{"compound": "yttrium dicarbide", "space_group": "P6/mmm", "method": "PBEsol", "density [g/cm³]": 6.522, "mean distance to the nearest neighbour [Å]": 1.982, "lattice constant a [Å]": 2.917, "lattice constant c [Å]": 3.902, "mean distance from the C site to its 3 nearest neighbours [Å]": 1.684, "lab value": "YC2 (tetragonal, I4/mmm): density = 4.53 g/cm³"}
{"compound": "Fe5Pt", "space_group": "Cmmm", "method": "r2SCAN", "density [g/cm³]": 10.46, "mean distance to the nearest neighbour [Å]": 2.508, "lattice constant a [Å]": 4.122, "lattice constant b [Å]": 8.874, "lattice constant c [Å]": 4.116, "mean distance from the Pt site to its 8 nearest neighbours [Å]": 2.558}
{"compound": "NiIrBa₂O₆", "space_group": "Fm-3m", "system": "(001) in-plane biaxial strain of +3%", "method": "HSE06", "remark": "doubtful: two programs disagree under PBEsol", "density [g/cm³]": 7.696, "mean distance to the nearest neighbour [Å]": 2.122, "shortest distance from O to its first shell of neighbours [Å]": 1.909, "longest distance from O to its first shell of neighbours [Å]": 2.193, "strain normal to the (001) plane [%]": -2.516}
{"compound": "CuIn₇Au₄", "space_group": "P-43m", "method": "r2SCAN", "density [g/cm³]": 10.11, "mean distance to the nearest neighbour [Å]": 2.782, "lattice constant a [Å]": 6.477, "mean distance from the Cu site to its 4 nearest neighbours [Å]": 2.737}
{"compound": "Ge2ZrTiO8", "space_group": "Imm2", "method": "HSE06", "density [g/cm³]": 5.474, "mean distance to the nearest neighbour [Å]": 1.899, "lattice constant a [Å]": 6.381, "lattice constant b [Å]": 6.506, "lattice constant c [Å]": 6.026, "mean distance from the Ge site to its 6 nearest neighbours [Å]": 1.915}
{"compound": "Zn₂Be₃SeTe₄", "space_group": "R3m", "method": "r2SCAN", "density [g/cm³]": 5.210, "mean distance to the nearest neighbour [Å]": 2.424, "lattice constant a [Å]": 4.069, "lattice constant c [Å]": 49.82, "mean distance from the Be site to its 4 nearest neighbours [Å]": 2.453}
{"compound": "Mg₃NSb", "space_group": "Pm-3m", "system": "(001) in-plane biaxial strain of +1.6%", "method": "r2SCAN", "density [g/cm³]": 4.148, "mean distance to the nearest neighbour [Å]": 2.357, "shortest distance from Sb to its first shell of neighbours [Å]": 3.079, "longest distance from Sb to its first shell of neighbours [Å]": 3.118, "strain normal to the (001) plane [%]": -0.970}
{"compound": "ordered Mg₀.₅Zn₀.₅ZrRh", "space_group": "Imma", "method": "r2SCAN", "density [g/cm³]": 7.758, "mean distance to the nearest neighbour [Å]": 2.744, "lattice constant a [Å]": 4.613, "lattice constant b [Å]": 4.622, "lattice constant c [Å]": 19.19, "mean distance from Mg to its 14 nearest neighbours [Å]": 2.936}
{"compound": "In5Ga2N7", "space_group": "I-4m2", "method": "r2SCAN", "density [g/cm³]": 6.734, "mean distance to the nearest neighbour [Å]": 2.081, "lattice constant a [Å]": 3.420, "lattice constant c [Å]": 34.22, "mean distance from the N site to its 4 nearest neighbours [Å]": 2.105}
{"compound": "Nb₄SiC₂Sb", "space_group": "P-6m2", "method": "r2SCAN", "density [g/cm³]": 7.589, "mean distance to the nearest neighbour [Å]": 2.359, "lattice constant a [Å]": 3.303, "lattice constant c [Å]": 12.63, "mean distance from the Nb site to its 3 nearest neighbours [Å]": 2.227}
{"compound": "AgCuTl₂S₂", "space_group": "P-4m2", "method": "r²SCAN+rVV10", "density [g/cm³]": 8.150, "mean distance to the nearest neighbour [Å]": 2.731, "mean distance from Cu to its 4 nearest neighbours [Å]": 2.547, "mean distance from Ag to its 4 nearest neighbours [Å]": 2.547}
{"compound": "In₂Zr₄BC", "space_group": "P-3m1", "method": "r2SCAN", "density [g/cm³]": 6.715, "mean distance to the nearest neighbour [Å]": 2.553, "lattice constant a [Å]": 3.406, "lattice constant c [Å]": 15.19, "mean distance from the C site to its 6 nearest neighbours [Å]": 2.320}
{"compound": "Cu₂AgBr₄", "space_group": "I-4", "method": "r2SCAN", "density [g/cm³]": 4.886, "mean distance to the nearest neighbour [Å]": 2.448, "lattice constant a [Å]": 5.866, "lattice constant c [Å]": 10.96, "mean distance from the Br site to its 3 nearest neighbours [Å]": 2.499}
{"compound": "Al₄CuPtZr₂", "space_group": "Amm2", "method": "r2SCAN", "density [g/cm³]": 6.840, "mean distance to the nearest neighbour [Å]": 2.580, "lattice constant a [Å]": 6.535, "lattice constant b [Å]": 4.138, "lattice constant c [Å]": 9.857, "mean distance from the Zr site to its 13 nearest neighbours [Å]": 3.035}
{"compound": "AgH2N", "space_group": "P-421m", "method": "r²SCAN+D3(BJ)", "density [g/cm³]": 5.654, "mean distance to the nearest neighbour [Å]": 1.387, "lattice constant a [Å]": 4.009, "lattice constant c [Å]": 4.529, "mean distance from the Ag site to its 8 nearest neighbours [Å]": 2.535}
{"compound": "Mg2S3O", "space_group": "P21", "method": "r2SCAN", "density [g/cm³]": 2.711, "mean distance to the nearest neighbour [Å]": 2.004, "lattice constant a [Å]": 5.845, "lattice constant b [Å]": 5.754, "lattice constant c [Å]": 5.857, "β of the conventional cell [°]": 90.27}